First-principles data

Calculations on MgZr2Sn (space group No. 139) with DFT-r2SCAN yield a 4d-projected electron count per Zr site in the occupied bands of 3.3, an occupied Zr 4d band center relative to the Fermi level of -1.41 eV, a 5s-projected electron count per Sn site in the occupied bands of 1.4, an occupied Sn 5s band center relative to the Fermi level of -7.99 eV, a 5p-projected electron count per Sn site in the occupied bands of 3.4 and an occupied Sn 5p band center relative to the Fermi level of -2.77 eV. Calculations on In3HfF9 (space group No. 9) with DFT-r2SCAN yield an average volume per atom of 19 Å3/atom.